Q: What does DFT (PBE) give for Cd3ZnTe2Se2 (Cmm2)?
A: The mixing enthalpy with respect to P-43m Cd3ZnTe4 and P-43m Cd3ZnSe4 is 15.45 meV per atom and the harmonic mean of the directional hole effective masses is 0.151 mₑ.